{"compound": "Ta2NbWC3", "space_group": "R3m, #160", "system": "(11-20) surface plane, 7.7 Å film", "method": "DFT (r2SCAN)", "density of states within about 0.2 eV of the Fermi level [states/eV per atom]": 0.609}
{"compound": "SrLaCu2Sb2", "space_group": "P-3m1", "system": "(11-20) surface, 6.6 Å film", "method": "DFT (PBEsol)", "density of states within about 0.2 eV of the Fermi level [states/eV per atom]": 0.498}
{"compound": "La2ScAg", "space_group": "P4mm, #99", "method": "WC", "density of states within about 0.2 eV of the Fermi level [states/eV per atom]": 1.459, "mean Fermi velocity [10⁵ m/s]": 2.638}
{"compound": "TiMoGe4", "space_group": "F222, #22", "method": "DFT (PBEsol)", "density of states within about 0.2 eV of the Fermi level [states/eV per atom]": 0.509}